## MnAl (P4/mmm), spins 120° spiral
LDA results
total magnetic moment per atom: 0.00 μ_B/atom

## MnCo₂In₃ (P4/mmm, no. 123)
PBEsol+SOC results
total magnetic moment per atom: 0.68 μ_B/atom

## KV₂S₂O (P4/mmm, no. 123)
PBEsol results
total magnetic moment per atom: 0.00 μ_B/atom

## BaNdV2O5 (P4/mmm)
PBEsol results
total magnetic moment per atom: 0.40 μ_B/atom

## FeGaO₄ (I4₁md, no. 109), -1.6% (001) biaxial strain
PBEsol results
total magnetic moment per atom: 0.00 μ_B/atom

## Mn₂PtPdNi₂ (P4/mmm, no. 123), at 4 GPa
HSE06 results
total magnetic moment per atom: 1.75 μ_B/atom

## W3VS2Se4Te2 (P3m1)
PBEsol+SOC results
total magnetic moment per atom: 0.07 μ_B/atom

## SrMnAl₆ (P4/mmm, no. 123)
r²SCAN results
total magnetic moment per atom: 0.38 μ_B/atom